Relaxed structures from a DFT study of Si on C's site at the Si core of the basal 30° Shockley partial in SiC (P63mc)

They can include metastable forms and reference structures, such as a clean host or a free molecule. Learned potentials proposed many of the starting structures, and made any amorphous part.

The defect in the dipole's cell (C447Si449, charge +2), relaxed in r2SCAN:
896
Lattice="19.1785 -20.1684 -0.681 18.2296 20.1684 0.7312 0 0 12.3107" pbc="T T T"
Si 26.054 -2.047 -0.002
C 20.701 -0.311 0.025
Si 11.868 0.264 0.049
Si 17.143 0.313 0.039
C 24.357 -2.804 0.15
Si 20.8 -2.202 0.14
C 15.396 -0.33 0.092
C 17.273 -17.955 0.18
Si 20.838 -17.334 0.19
C 20.887 -15.444 0.245
C 20.892 -5.355 0.245
Si 19.098 -4.73 0.232
C 19.042 -2.834 0.164
Si 15.487 -2.219 0.197
C 15.554 -15.43 0.277
Si 19.117 -14.808 0.254
C 19.14 -12.914 0.287
C 24.5 -12.933 0.312
Si 15.588 -12.282 0.321
Si 20.926 -12.293 0.289
C 15.592 -10.401 0.323
C 20.93 -10.401 0.301
Si 17.37 -9.77 0.301
Si 22.712 -9.772 0.322
C 17.361 -7.878 0.285
C 22.703 -7.867 0.317
Si 15.581 -7.259 0.299
Si 20.915 -7.248 0.285
C 15.561 -5.375 0.273
C 26.254 -5.375 0.328
Si 13.78 -4.755 0.313
Si 24.461 -4.716 0.27
C 13.74 -2.862 0.278
Si 10.249 -2.318 0.338
C 13.806 -12.897 0.36
C 10.258 -10.388 0.427
C 26.286 -10.416 0.381
Si 12.037 -9.769 0.375
Si 28.072 -9.788 0.447
C 12.033 -7.891 0.356
Si 10.253 -7.282 0.418
Si 26.269 -7.267 0.372
C 10.249 -5.413 0.422
C 28.067 -7.874 0.473
Si 8.479 -4.783 0.496
Si 29.911 -4.711 0.545
C 8.486 -2.907 0.535
C 31.685 -5.355 0.591
C 30.012 -2.797 0.575
Si 5.001 -2.222 0.648
Si 8.667 0.246 0.591
C 3.221 -2.845 0.662
Si 31.806 -2.193 0.657
C 5.074 -0.329 0.746
C 31.895 -0.289 0.812
Si 3.327 0.311 0.773
Si 35.43 0.324 0.823
Si 30.18 0.39 0.878
C 3.425 2.201 0.869
Si 7.051 2.783 0.936
Si 33.751 2.854 0.948
C 8.848 2.112 0.989
C 30.213 2.272 1.004
C 7.09 4.68 0.994
Si 5.304 5.332 0.961
Si 7.112 7.848 1.038
Si 28.488 2.988 1.14
Si 10.698 5.291 1.121
Si 32.026 5.389 1.061
C 10.691 7.205 1.122
C 28.49 4.834 1.163
Si 26.709 5.434 1.245
C 26.708 7.303 1.235
Si 12.474 7.845 1.204
Si 28.487 7.914 1.173
C 12.469 9.745 1.211
Si 24.926 10.405 1.229
C 24.929 12.283 1.224
Si 12.482 12.912 1.245
C 24.996 2.266 1.334
C 12.498 4.681 1.259
C 23.181 4.76 1.33
Si 16.075 5.35 1.33
Si 21.398 5.381 1.349
C 16.053 7.245 1.284
C 21.383 7.269 1.313
Si 17.826 7.878 1.306
Si 23.151 7.905 1.288
C 17.819 9.766 1.293
C 23.15 9.78 1.268
Si 14.252 10.384 1.26
Si 19.596 10.402 1.293
C 14.26 12.287 1.278
C 19.605 12.294 1.299
Si 17.831 12.914 1.306
Si 23.159 12.912 1.27
C 17.857 14.805 1.335
C 23.175 14.792 1.3
Si 16.089 15.436 1.332
Si 21.413 15.432 1.335
C 14.341 2.189 1.426
C 19.706 2.218 1.439
Si 12.523 2.783 1.356
Si 17.913 2.839 1.434
Si 23.214 2.878 1.386
C 17.865 4.727 1.363
C 16.14 17.335 1.388
Si 17.932 17.963 1.409
Si 19.803 0.324 1.55
Si 25.06 0.377 1.469
C 18.005 19.859 1.485
C 18.06 -0.321 1.585
C 23.345 -0.294 1.552
Si 14.45 0.298 1.605
C 19.932 -17.96 1.714
Si 18.173 -17.327 1.731
C 16.39 -2.846 1.736
C 21.718 -2.821 1.702
Si 18.143 -2.21 1.692
Si 23.482 -2.185 1.697
C 12.663 -0.352 1.697
C 18.216 -15.439 1.787
Si 16.452 -14.8 1.817
Si 21.794 -14.818 1.793
C 21.817 -12.92 1.825
Si 18.254 -12.288 1.831
Si 23.605 -12.303 1.848
C 18.259 -10.401 1.838
Si 20.038 -9.77 1.837
C 14.694 -7.879 1.847
C 20.029 -7.872 1.825
Si 18.245 -7.253 1.817
C 18.223 -5.364 1.783
C 23.579 -5.335 1.82
Si 16.437 -4.739 1.795
Si 21.775 -4.721 1.778
Si 27.242 -2.677 1.756
Si 12.826 -2.234 1.809
C 16.471 -12.911 1.851
Si 12.927 -12.266 1.912
C 12.928 -10.394 1.905
C 23.606 -10.405 1.867
Si 14.703 -9.767 1.865
Si 25.39 -9.781 1.913
C 25.383 -7.87 1.919
Si 12.913 -7.263 1.883
Si 23.595 -7.241 1.86
C 12.893 -5.379 1.868
Si 27.198 -4.891 1.901
Si 11.113 -4.756 1.944
Si 9.364 -9.77 1.976
C 9.363 -7.897 1.962
Si 7.59 -7.273 2.022
Si 28.992 -7.278 2.032
C 7.598 -5.4 2.045
C 29.019 -5.39 2.049
C 11.066 -2.832 1.951
Si 5.84 -4.749 2.104
Si 7.666 -2.259 2.116
Si 32.595 -4.729 2.153
C 5.877 -2.856 2.162
C 32.652 -2.823 2.217
Si 2.352 -2.209 2.212
Si 29.313 -2.069 2.18
C 7.827 -0.369 2.195
Si 34.453 -2.202 2.257
C 2.42 -0.314 2.289
Si 0.671 0.319 2.309
Si 6.026 0.285 2.275
C 34.536 -0.305 2.352
C 29.358 -0.212 2.439
Si 32.792 0.336 2.381
Si 27.661 0.535 2.368
C 6.125 2.172 2.442
Si 4.345 2.817 2.426
C 32.855 2.225 2.483
Si 31.117 2.886 2.548
C 4.394 4.709 2.484
Si 9.781 2.723 2.619
C 9.792 4.641 2.624
C 31.131 4.763 2.607
Si 8.001 5.302 2.557
C 8.008 7.214 2.583
C 27.63 2.365 2.705
Si 29.378 5.432 2.689
C 29.377 7.301 2.704
Si 9.794 7.838 2.651
C 9.79 9.744 2.678
Si 11.579 10.371 2.744
Si 25.856 2.935 2.834
C 25.83 4.798 2.805
Si 13.395 5.326 2.8
C 13.377 7.227 2.76
C 24.044 7.287 2.825
Si 15.154 7.863 2.811
Si 20.491 7.89 2.849
Si 25.816 7.913 2.78
C 15.146 9.757 2.806
C 20.486 9.773 2.831
C 25.816 9.781 2.76
Si 16.927 10.393 2.829
Si 22.261 10.407 2.811
C 11.59 12.272 2.769
C 16.936 12.29 2.841
C 22.269 12.292 2.812
Si 15.159 12.91 2.828
Si 20.497 12.916 2.839
C 11.607 2.134 2.898
C 22.359 2.236 2.947
C 15.191 4.713 2.87
C 20.527 4.739 2.9
Si 18.741 5.364 2.895
Si 24.051 5.408 2.851
C 18.721 7.257 2.853
C 15.187 14.806 2.857
C 20.519 14.802 2.868
Si 18.754 15.435 2.884
C 18.798 17.33 2.94
C 17.038 2.207 2.982
Si 15.236 2.824 2.954
Si 20.57 2.854 2.963
C 15.404 -0.334 3.136
C 20.708 -0.309 3.114
C 26.055 -0.194 3.077
Si 17.147 0.312 3.097
Si 22.447 0.345 3.07
C 19.045 -2.832 3.245
Si 20.805 -2.2 3.224
C 17.274 -17.956 3.262
Si 20.84 -17.334 3.266
C 20.888 -15.444 3.322
Si 19.117 -14.808 3.332
C 15.561 -5.375 3.348
C 20.893 -5.353 3.325
Si 19.099 -4.729 3.311
C 13.741 -2.867 3.334
C 24.383 -2.793 3.303
Si 15.487 -2.222 3.261
Si 11.791 0.254 3.297
C 15.555 -15.431 3.357
C 13.807 -12.898 3.44
C 19.14 -12.914 3.365
C 24.499 -12.93 3.389
Si 15.589 -12.282 3.398
Si 20.926 -12.293 3.366
C 15.592 -10.401 3.398
C 20.93 -10.4 3.379
Si 17.37 -9.77 3.378
Si 22.712 -9.771 3.4
C 12.033 -7.891 3.433
C 17.361 -7.878 3.361
C 22.704 -7.866 3.396
Si 15.581 -7.259 3.376
Si 20.915 -7.247 3.363
Si 13.781 -4.757 3.385
Si 24.471 -4.707 3.362
C 10.257 -10.388 3.506
C 26.287 -10.416 3.462
Si 12.037 -9.769 3.451
Si 28.072 -9.789 3.529
Si 10.253 -7.283 3.486
Si 26.275 -7.261 3.482
C 10.248 -5.415 3.492
C 26.267 -5.361 3.46
Si 26.117 -2.072 3.477
C 28.069 -7.876 3.553
Si 8.476 -4.789 3.584
Si 29.912 -4.724 3.617
C 8.474 -2.917 3.646
Si 10.228 -2.316 3.598
C 31.686 -5.358 3.67
C 3.222 -2.844 3.734
C 30.02 -2.811 3.725
Si 5.002 -2.222 3.717
Si 31.812 -2.193 3.789
C 5.083 -0.328 3.79
Si 3.331 0.311 3.83
Si 8.594 0.261 3.84
C 31.907 -0.292 3.922
Si 35.433 0.323 3.909
C 3.428 2.2 3.944
Si 30.194 0.397 3.964
Si 7.037 2.799 4.021
Si 33.753 2.853 4.029
Si 5.3 5.337 4.04
C 8.812 2.136 4.085
C 30.234 2.266 4.104
C 7.082 4.691 4.073
Si 32.027 5.387 4.141
Si 7.111 7.848 4.117
C 10.218 -0.508 4.16
Si 28.511 2.953 4.203
C 28.489 4.808 4.246
Si 10.7 5.291 4.196
C 10.692 7.205 4.2
C 12.504 4.686 4.331
Si 26.713 5.428 4.321
C 26.71 7.299 4.313
Si 12.475 7.844 4.284
Si 28.488 7.914 4.253
C 12.469 9.744 4.295
C 23.15 9.779 4.345
Si 14.252 10.383 4.339
Si 24.926 10.405 4.306
C 24.93 12.284 4.3
Si 12.483 12.908 4.322
Si 23.159 12.912 4.345
C 24.993 2.297 4.415
Si 12.536 2.794 4.427
C 17.864 4.726 4.441
C 23.179 4.766 4.407
Si 16.073 5.348 4.408
Si 21.397 5.384 4.426
C 16.052 7.245 4.363
C 21.383 7.271 4.391
Si 17.826 7.877 4.384
Si 23.151 7.904 4.365
C 17.819 9.766 4.371
Si 19.596 10.401 4.371
C 14.26 12.286 4.358
C 19.605 12.293 4.377
Si 17.831 12.914 4.385
C 17.857 14.804 4.415
C 23.176 14.793 4.373
Si 16.09 15.435 4.413
Si 21.413 15.432 4.41
Si 25.095 0.433 4.541
C 14.357 2.191 4.498
C 19.703 2.218 4.517
Si 17.909 2.838 4.512
Si 23.208 2.89 4.462
C 16.141 17.334 4.473
Si 17.933 17.963 4.491
C 23.383 -0.283 4.636
Si 19.794 0.324 4.629
C 18.007 19.858 4.57
C 18.043 -0.318 4.665
Si 14.534 0.298 4.666
C 19.936 -17.961 4.792
Si 18.175 -17.328 4.81
C 16.379 -2.842 4.814
C 21.712 -2.818 4.791
Si 18.136 -2.208 4.77
Si 23.469 -2.182 4.796
C 12.847 -0.367 4.753
C 18.217 -15.439 4.866
Si 16.453 -14.8 4.896
Si 21.791 -14.814 4.871
C 16.471 -12.91 4.929
C 21.816 -12.918 4.903
Si 18.254 -12.288 4.909
Si 23.605 -12.303 4.927
C 18.258 -10.401 4.916
C 23.606 -10.406 4.946
Si 14.707 -9.774 4.943
Si 20.037 -9.77 4.915
C 14.704 -7.893 4.924
C 20.027 -7.872 4.902
Si 18.243 -7.253 4.895
Si 23.593 -7.243 4.941
C 12.927 -5.418 4.945
C 18.219 -5.363 4.86
C 23.578 -5.34 4.901
Si 16.432 -4.737 4.873
Si 21.775 -4.721 4.859
Si 12.871 -2.261 4.882
Si 12.926 -12.269 4.99
C 12.927 -10.395 4.983
Si 25.39 -9.782 4.995
C 9.365 -7.889 5.041
C 25.379 -7.874 5.007
Si 12.929 -7.283 4.961
Si 11.153 -4.836 5.018
Si 27.184 -4.686 4.986
C 11.166 -3.009 5.02
C 27.197 -2.74 4.964
Si 9.366 -9.765 5.053
Si 7.588 -7.274 5.101
Si 28.967 -7.241 5.107
C 7.591 -5.404 5.125
C 28.976 -5.322 5.122
Si 5.83 -4.755 5.183
Si 32.595 -4.732 5.234
C 5.845 -2.87 5.241
Si 7.603 -2.251 5.198
Si 29.038 -2.179 5.201
C 32.665 -2.831 5.315
Si 2.36 -2.209 5.29
Si 34.457 -2.204 5.346
C 7.615 -0.359 5.295
C 2.44 -0.314 5.367
C 29.187 -0.267 5.428
C 34.536 -0.306 5.44
Si 0.681 0.317 5.389
Si 5.93 0.301 5.366
Si 32.795 0.338 5.465
C 6.101 2.186 5.523
Si 4.335 2.829 5.506
C 32.859 2.225 5.568
Si 31.124 2.888 5.632
C 4.388 4.717 5.562
Si 8.003 5.303 5.635
Si 27.618 0.546 5.737
Si 9.8 2.736 5.687
C 9.797 4.648 5.702
C 31.132 4.762 5.69
C 8.009 7.214 5.661
Si 9.795 7.838 5.73
C 27.601 2.342 5.774
Si 29.377 5.424 5.766
C 13.375 7.225 5.84
C 29.376 7.293 5.782
C 9.789 9.746 5.757
C 25.817 9.782 5.838
Si 11.571 10.383 5.822
C 11.572 12.296 5.846
C 10.244 -0.516 5.899
Si 25.826 2.952 5.92
C 25.829 4.804 5.886
Si 13.392 5.322 5.882
Si 24.046 5.412 5.929
C 18.721 7.258 5.93
C 24.044 7.289 5.903
Si 15.153 7.863 5.89
Si 20.491 7.891 5.927
Si 25.817 7.914 5.857
C 15.145 9.757 5.885
C 20.486 9.774 5.909
Si 16.927 10.393 5.907
Si 22.262 10.408 5.888
C 16.935 12.29 5.919
C 22.27 12.294 5.889
Si 15.159 12.91 5.906
Si 20.498 12.917 5.916
C 15.186 14.804 5.937
C 20.521 14.803 5.946
C 11.638 2.152 5.957
C 22.356 2.239 6.021
Si 15.232 2.823 6.035
Si 20.567 2.855 6.04
C 15.189 4.712 5.951
C 20.527 4.741 5.977
Si 18.74 5.365 5.972
Si 18.755 15.436 5.963
C 18.803 17.331 6.02
Si 22.451 0.35 6.143
C 17.033 2.207 6.063
C 15.393 -0.33 6.246
C 20.711 -0.307 6.184
C 26.064 -0.256 6.168
Si 11.867 0.264 6.204
Si 17.139 0.313 6.193
C 17.275 -17.955 6.341
Si 20.84 -17.333 6.346
C 19.041 -2.832 6.322
Si 20.798 -2.198 6.302
C 15.556 -15.43 6.436
C 20.888 -15.444 6.4
Si 19.118 -14.808 6.41
C 19.141 -12.913 6.442
Si 20.926 -12.293 6.444
C 17.36 -7.879 6.439
Si 20.913 -7.248 6.44
C 15.559 -5.375 6.428
C 20.891 -5.354 6.401
Si 19.097 -4.729 6.388
Si 24.469 -4.706 6.438
C 13.739 -2.863 6.432
C 24.44 -2.791 6.355
Si 15.485 -2.218 6.351
Si 26.229 -2.169 6.415
C 13.807 -12.899 6.518
C 24.501 -12.932 6.467
Si 15.589 -12.282 6.477
C 15.592 -10.401 6.479
C 20.93 -10.401 6.456
C 26.289 -10.415 6.54
Si 12.037 -9.769 6.53
Si 17.369 -9.77 6.456
Si 22.711 -9.771 6.478
C 12.033 -7.891 6.511
C 22.7 -7.867 6.473
Si 15.58 -7.259 6.454
Si 26.28 -7.233 6.548
C 26.275 -5.314 6.516
Si 13.779 -4.755 6.468
Si 10.249 -2.318 6.492
C 10.257 -10.389 6.583
Si 28.071 -9.78 6.605
C 28.066 -7.861 6.63
Si 10.253 -7.282 6.573
C 10.249 -5.413 6.577
C 31.671 -5.348 6.747
Si 8.479 -4.783 6.651
Si 29.894 -4.708 6.693
C 8.486 -2.907 6.69
Si 8.667 0.246 6.746
C 3.223 -2.845 6.818
C 29.933 -2.792 6.752
Si 5.002 -2.222 6.804
Si 31.758 -2.197 6.838
C 5.075 -0.329 6.902
Si 3.329 0.311 6.929
C 31.849 -0.294 6.975
Si 35.432 0.324 6.987
Si 30.131 0.38 7.028
C 3.426 2.201 7.025
C 8.848 2.112 7.144
Si 7.051 2.783 7.091
Si 33.754 2.854 7.11
C 7.09 4.68 7.149
Si 5.304 5.332 7.117
C 30.211 2.251 7.17
Si 32.028 5.387 7.221
Si 7.113 7.849 7.195
Si 28.5 2.95 7.301
C 28.479 4.799 7.32
Si 10.698 5.291 7.277
C 10.691 7.207 7.279
Si 28.487 7.913 7.329
C 12.498 4.681 7.415
Si 26.706 5.433 7.403
C 16.053 7.246 7.44
C 26.71 7.301 7.391
Si 12.473 7.848 7.361
Si 23.151 7.905 7.443
C 12.466 9.751 7.371
C 17.819 9.767 7.449
C 23.15 9.78 7.423
Si 14.249 10.387 7.416
Si 19.596 10.402 7.449
Si 24.925 10.405 7.384
C 14.254 12.291 7.435
C 24.93 12.282 7.379
Si 12.474 12.917 7.4
Si 23.159 12.912 7.425
C 24.992 2.277 7.487
Si 12.523 2.784 7.511
Si 23.202 2.885 7.54
C 17.864 4.728 7.518
C 23.18 4.763 7.485
Si 16.074 5.35 7.486
Si 21.395 5.383 7.504
C 21.383 7.27 7.468
Si 17.826 7.878 7.462
C 19.605 12.294 7.455
Si 17.831 12.914 7.463
C 17.857 14.804 7.492
C 23.176 14.792 7.455
Si 16.089 15.435 7.491
Si 21.413 15.432 7.49
Si 25.082 0.403 7.636
C 14.34 2.189 7.582
C 19.701 2.22 7.592
Si 17.91 2.841 7.588
C 16.144 17.333 7.555
Si 17.934 17.963 7.57
C 18.007 19.859 7.647
C 18.053 -0.32 7.736
C 23.369 -0.288 7.705
Si 19.794 0.326 7.7
Si 18.135 -2.209 7.845
Si 14.449 0.298 7.759
C 19.934 -17.959 7.87
Si 18.176 -17.325 7.887
C 18.218 -15.438 7.943
Si 21.795 -14.818 7.949
C 18.22 -5.365 7.937
Si 16.435 -4.739 7.949
Si 21.773 -4.722 7.933
C 16.385 -2.846 7.89
C 21.724 -2.819 7.856
Si 23.491 -2.185 7.854
C 12.662 -0.352 7.852
Si 16.454 -14.799 7.973
C 16.472 -12.91 8.006
C 21.818 -12.919 7.981
Si 18.254 -12.288 7.986
Si 23.607 -12.302 8.003
C 18.258 -10.401 7.993
C 23.608 -10.403 8.022
Si 14.702 -9.768 8.021
Si 20.037 -9.771 7.992
C 14.693 -7.88 8.002
C 20.026 -7.874 7.979
Si 12.912 -7.263 8.038
Si 18.243 -7.254 7.972
Si 23.592 -7.242 8.015
C 12.893 -5.379 8.023
C 23.575 -5.339 7.974
C 27.19 -2.743 7.983
Si 12.825 -2.234 7.964
Si 12.925 -12.269 8.066
C 12.926 -10.396 8.06
Si 9.364 -9.769 8.13
Si 25.392 -9.775 8.067
C 9.363 -7.897 8.117
C 25.383 -7.86 8.074
Si 11.112 -4.756 8.099
Si 27.18 -4.686 8.063
C 11.066 -2.832 8.107
Si 7.59 -7.273 8.178
Si 28.965 -7.235 8.187
C 7.599 -5.4 8.2
C 28.972 -5.318 8.203
Si 5.84 -4.749 8.26
Si 32.584 -4.725 8.309
C 5.878 -2.856 8.317
Si 7.666 -2.259 8.272
Si 29.017 -2.186 8.28
C 7.827 -0.369 8.35
C 32.632 -2.822 8.373
Si 2.356 -2.209 8.368
Si 34.44 -2.203 8.413
C 2.423 -0.314 8.445
Si 6.027 0.285 8.431
C 29.147 -0.269 8.51
C 34.512 -0.304 8.508
Si 0.674 0.32 8.466
Si 32.762 0.337 8.537
C 6.126 2.172 8.598
C 32.846 2.223 8.64
Si 4.346 2.817 8.582
C 4.395 4.71 8.639
Si 31.109 2.878 8.713
Si 8.002 5.302 8.713
C 8.01 7.214 8.738
Si 9.781 2.723 8.775
C 9.792 4.641 8.78
C 31.126 4.756 8.763
Si 29.372 5.421 8.847
Si 9.794 7.842 8.807
C 9.788 9.751 8.834
Si 27.595 0.547 8.903
C 27.589 2.342 8.865
C 13.376 7.229 8.916
C 29.374 7.291 8.856
Si 25.815 7.914 8.936
C 25.815 9.781 8.915
Si 11.57 10.387 8.9
C 11.569 12.3 8.925
Si 25.816 2.952 9
C 15.191 4.713 9.025
C 25.825 4.805 8.961
Si 13.394 5.327 8.956
Si 18.739 5.366 9.049
Si 24.043 5.414 9.008
C 18.72 7.258 9.008
C 24.042 7.29 8.981
Si 15.154 7.865 8.967
Si 20.49 7.891 9.004
C 15.144 9.759 8.962
C 20.486 9.774 8.986
Si 16.926 10.395 8.984
Si 22.261 10.407 8.966
C 16.932 12.292 8.996
C 22.269 12.292 8.967
Si 15.154 12.913 8.984
Si 20.497 12.916 8.994
C 15.179 14.809 9.013
C 20.52 14.802 9.024
Si 18.755 15.435 9.04
C 11.607 2.134 9.053
C 17.036 2.207 9.137
C 22.348 2.238 9.095
Si 15.236 2.824 9.11
Si 20.563 2.856 9.116
C 20.524 4.741 9.055
C 18.804 17.329 9.096
C 26.024 -0.258 9.22
Si 22.426 0.346 9.213
C 15.402 -0.334 9.291
C 20.691 -0.31 9.252
Si 17.144 0.312 9.25
C 17.272 -17.954 9.414
Si 20.841 -17.333 9.421
C 19.036 -2.834 9.394
C 24.428 -2.794 9.422
Si 15.485 -2.222 9.417
Si 20.791 -2.2 9.368
Si 26.215 -2.165 9.433
C 15.555 -15.429 9.509
C 20.889 -15.444 9.477
Si 19.118 -14.808 9.487
C 19.14 -12.914 9.52
C 24.499 -12.93 9.544
Si 20.926 -12.293 9.521
C 20.929 -10.401 9.533
Si 17.369 -9.77 9.533
C 17.36 -7.879 9.516
C 22.699 -7.87 9.547
Si 15.581 -7.26 9.531
Si 20.912 -7.25 9.516
C 15.561 -5.376 9.503
C 20.888 -5.357 9.475
Si 13.78 -4.757 9.54
Si 19.095 -4.731 9.464
Si 24.464 -4.709 9.512
C 13.739 -2.867 9.49
Si 11.791 0.254 9.453
C 13.807 -12.897 9.592
Si 15.589 -12.282 9.552
C 15.592 -10.401 9.553
C 26.289 -10.416 9.613
Si 12.037 -9.769 9.606
Si 22.71 -9.773 9.554
C 12.033 -7.891 9.589
Si 10.253 -7.283 9.641
Si 26.277 -7.234 9.622
C 10.248 -5.415 9.647
C 26.27 -5.316 9.59
C 10.257 -10.388 9.66
Si 28.071 -9.779 9.682
C 28.065 -7.859 9.708
Si 8.476 -4.789 9.74
C 31.669 -5.345 9.825
Si 29.89 -4.7 9.776
C 8.474 -2.917 9.801
C 29.924 -2.784 9.832
Si 10.229 -2.316 9.754
C 3.224 -2.844 9.89
Si 5.003 -2.222 9.873
Si 31.75 -2.193 9.914
C 5.084 -0.328 9.945
Si 3.333 0.311 9.986
Si 8.594 0.261 9.996
C 31.832 -0.29 10.054
Si 35.429 0.325 10.057
Si 30.101 0.382 10.148
C 3.429 2.2 10.1
C 8.812 2.136 10.24
C 30.198 2.256 10.249
Si 7.037 2.799 10.176
Si 33.751 2.855 10.182
C 7.082 4.69 10.229
Si 5.301 5.337 10.195
C 10.219 -0.508 10.316
Si 32.027 5.389 10.295
Si 7.113 7.848 10.27
Si 28.478 2.951 10.406
C 28.479 4.806 10.397
Si 10.7 5.291 10.351
C 10.692 7.207 10.354
Si 12.473 7.848 10.438
Si 28.486 7.914 10.405
C 12.466 9.752 10.448
C 12.504 4.686 10.486
Si 26.705 5.432 10.483
C 16.052 7.245 10.518
C 21.382 7.272 10.546
C 26.708 7.301 10.469
Si 17.826 7.878 10.539
Si 23.15 7.906 10.522
C 17.819 9.766 10.526
C 23.15 9.781 10.5
Si 14.249 10.388 10.494
Si 19.596 10.402 10.526
Si 24.925 10.406 10.461
C 14.252 12.292 10.513
C 19.605 12.294 10.532
C 24.93 12.284 10.455
Si 12.472 12.92 10.479
Si 17.831 12.915 10.54
Si 23.16 12.912 10.501
C 23.176 14.793 10.528
C 24.975 2.291 10.552
Si 12.536 2.794 10.583
Si 23.198 2.89 10.614
C 17.863 4.726 10.597
C 23.174 4.767 10.562
Si 16.073 5.349 10.564
Si 21.394 5.385 10.582
C 17.857 14.805 10.569
Si 16.089 15.436 10.565
Si 21.414 15.432 10.566
C 16.144 17.334 10.619
Si 17.934 17.963 10.641
Si 25.032 0.42 10.681
C 14.357 2.191 10.654
C 19.702 2.218 10.672
Si 17.909 2.838 10.668
C 18.003 19.86 10.72
C 18.039 -0.32 10.817
C 23.325 -0.287 10.754
Si 14.535 0.297 10.822
Si 19.789 0.323 10.779
C 19.935 -17.96 10.946
C 21.697 -2.825 10.919
Si 18.134 -2.209 10.923
Si 23.445 -2.183 10.903
C 12.847 -0.367 10.909
Si 18.175 -17.327 10.963
C 18.217 -15.439 11.02
Si 21.791 -14.815 11.027
Si 18.243 -7.253 11.05
C 18.219 -5.364 11.015
C 23.57 -5.347 11.046
Si 16.432 -4.737 11.028
Si 21.769 -4.725 11.006
C 16.378 -2.842 10.969
C 27.173 -2.733 10.993
Si 12.871 -2.261 11.038
Si 16.452 -14.799 11.05
C 16.47 -12.909 11.084
C 21.815 -12.918 11.059
Si 12.926 -12.266 11.143
Si 18.254 -12.288 11.064
Si 23.604 -12.304 11.082
C 12.928 -10.393 11.138
C 18.258 -10.401 11.071
C 23.604 -10.408 11.1
Si 14.708 -9.773 11.098
Si 20.037 -9.77 11.07
Si 25.388 -9.785 11.139
C 14.705 -7.892 11.08
C 20.027 -7.873 11.058
C 25.375 -7.881 11.138
Si 12.93 -7.283 11.116
Si 23.59 -7.248 11.088
C 12.927 -5.418 11.1
Si 27.171 -4.68 11.137
Si 9.366 -9.765 11.208
C 9.365 -7.889 11.196
Si 11.153 -4.836 11.174
C 11.167 -3.009 11.176
Si 7.588 -7.274 11.257
Si 28.964 -7.233 11.267
C 7.591 -5.405 11.281
C 28.969 -5.311 11.285
Si 5.83 -4.755 11.338
Si 32.594 -4.728 11.383
C 5.845 -2.87 11.397
C 32.662 -2.825 11.429
Si 7.603 -2.251 11.354
Si 2.36 -2.209 11.444
Si 29.018 -2.153 11.376
Si 34.454 -2.202 11.479
C 7.615 -0.359 11.45
C 2.439 -0.314 11.52
Si 0.68 0.318 11.54
Si 5.93 0.301 11.522
C 29.145 -0.252 11.641
C 34.525 -0.303 11.575
Si 32.78 0.343 11.603
C 6.101 2.186 11.678
C 32.85 2.229 11.711
Si 4.335 2.829 11.662
C 4.388 4.717 11.718
Si 9.8 2.736 11.842
Si 31.111 2.89 11.782
C 31.129 4.765 11.836
Si 8.003 5.303 11.79
C 8.009 7.215 11.816
C 27.585 2.372 11.942
C 9.797 4.648 11.856
Si 29.375 5.433 11.918
C 29.376 7.3 11.931
Si 9.794 7.839 11.884
C 9.789 9.747 11.909
C 25.819 4.805 12.04
Si 13.393 5.322 12.036
C 13.376 7.225 11.993
Si 15.154 7.863 12.044
Si 25.815 7.915 12.013
C 15.145 9.758 12.038
C 25.816 9.784 11.993
Si 11.57 10.385 11.977
Si 22.262 10.408 12.044
C 11.569 12.3 12.003
C 22.27 12.294 12.044
C 10.244 -0.516 12.055
C 11.638 2.152 12.113
Si 25.827 2.944 12.069
C 15.19 4.712 12.106
C 20.526 4.74 12.133
Si 18.741 5.364 12.127
Si 24.044 5.413 12.086
C 18.721 7.257 12.085
C 24.041 7.29 12.058
Si 20.49 7.891 12.083
C 20.486 9.774 12.064
Si 16.927 10.393 12.062
C 16.935 12.291 12.073
Si 15.158 12.912 12.06
Si 20.498 12.917 12.071
C 15.185 14.806 12.088
C 20.521 14.803 12.101
Si 18.755 15.436 12.117
C 25.894 -0.205 12.184
C 17.035 2.207 12.22
C 22.357 2.236 12.177
Si 15.233 2.823 12.19
Si 20.569 2.854 12.196
C 18.803 17.331 12.172
Si 22.438 0.342 12.29
Si 27.571 0.55 12.301
